Compound; Space group; Case; Method; Remark; E_f [eV per atom]
Ge3Te4; C2/m; -; DFT (PBEsol); -; -0.04
CdZnPbGeAs4; I-4; -; DFT-LDA; doubtful: it includes the strain energy of another functional's geometry; 0.00
Ca3Cu3Ga6SnSi2; C2, monoclinic; -; DFT (PBEsol); -; -0.37
BaCu2PdO4; Ama2, orthorhombic; -; DFT (PBEsol); -; -1.04
NbSn3S8; P2/m; sheet, 1 layer; DFT-LDA; doubtful: it includes the strain energy of another functional's geometry; -0.59
Cs2AlGaC4O12; P-1; -; TPSS; doubtful: it includes the strain energy of another functional's geometry; -1.77
Bi2SnO5; Cmc2_1, orthorhombic; -; SOGGA; doubtful: it includes the strain energy of another functional's geometry; -1.35
Pt12SiGe3; P-42m, tetragonal; -; MS-B86bl; doubtful: it includes the strain energy of another functional's geometry; -0.38
CoPdPt2Cu10; Pm, monoclinic; -; DFT (PBEsol); -; 0.00
Ca3Cu4Si2; C2/m; -; optB86b-vdW; doubtful: it includes the strain energy of another functional's geometry; -0.30
Nb6Mo5Al; Immm, orthorhombic; -; PET-MAD-S 1.6 (machine-learned potential); -; -0.17
AgAlSTe; I2_12_12_1, orthorhombic; -; AM05; -; -0.44
Pd2In3Pb; Fmm2, orthorhombic; -; r2SCAN meta-GGA; -; -0.38
La2GaSi5; Amm2, orthorhombic; -; HSE06 hybrid DFT; -; -0.44
Ba2MgGa2As4; C2/m; -; OFR2; doubtful: it includes the strain energy of another functional's geometry; -0.81
CsKTi2O12I2; C2; -; SevenNet-l3i5 (machine-learned potential); -; -1.56